Computed values

Ba2GaSe3 (space group Immm)
functional: r²SCAN
calculated energy gap: 0.00 eV

CoMnNb2Si2 (space group Pmc21, #26)
functional: r²SCAN
D_calc: 7.14 g cm⁻³
energy relative to competing phases: 25 meV atom⁻¹
cohesion energy: 5.65 eV/atom
density of states at the Fermi energy: 0.53 per eV per atom